crystal & case & functional & remark & result \\
\hline
H-terminated Si(110) (apart from the reaction site) & band of the wag of AsH2 bonded to Si (one mode per cell) at the reacting site after the step AsH3(g) → AsH2* + H* (at two bonded surface atoms (bare Si and bare Si)), computational cell 1.3 nm² in area & DFT-PBEsol & not checked against measurements; the product may have lower forms & integrated IR absorption intensity per cell, polarised along the surface normal 2.6 km/mol \\
(101) surface of α-cristobalite SiO$_2$ with 4.9 Q³ silanols/nm² & band of the Si-O stretch of OH bonded to Hf and Si (mixed with the motion of the slab's own bonds; one mode per cell) at the reacting site after the step Hf-O-H* + ZrCl4 → Hf-O-ZrCl3* + HCl (earlier: HfCl4 binds at O-H and loses Cl as HCl, then H2O replaces the grafted group's Cl with OH, releasing HCl (three times)), computational cell 1.6 nm² in area & DFT-PBEsol & not checked against measurements; the product may have lower forms; less sure, as it couples to atoms that were held; rough, from few k-points & in-plane infrared intensity I$_x$ + I$_y$ per cell 280 km/mol \\
otherwise H-covered Ge(110) & band of the bend of GeH bonded to two Ge (the lower in wavenumber of 2 such; one mode per cell) at the reacting site after the step GeH3* → GeH* + H2(g) (at two bonded surface atoms (Ge-GeH3 and Ge-H)), 1.4 nm² cell & r²SCAN+rVV10 & not checked against measurements; this method's intensities are noisy on Si and Ge, and weak ones by twofold or more; the product may have lower forms & integrated IR absorption intensity per cell, polarised along the surface normal 0.0 km/mol \\
hydroxylated alpha-Al$_2$O$_3$ (0001) carrying 15.3 × 10¹⁴ bridging OH/cm² & band of the O-H stretch of hydrogen-bonded OH bonded to two Al and Hf (2 modes per cell) at the reacting site after the step O-H* + HfCl4 → O-HfCl3* + HCl, computational cell 1.4 nm² in area & r²SCAN+rVV10 & not checked against measurements; the product may have lower forms & integrated IR absorption intensity per cell, polarised along the surface normal 8.9 km/mol \\
β-Si3N4(0001) with 6.0 NH2 and 6.0 NH per nm² & band of the rock of NH2 bonded to Si (2 modes per cell) at the reacting site before the step N-H* + Si(nPr)Cl3 → N-Si(nPr)Cl2* + HCl, 1.5 nm² cell & DFT-PBEsol & not checked against measurements; less sure, as it couples to atoms that were held & integrated IR absorption intensity per cell, polarised along the surface normal 0.6 km/mol \\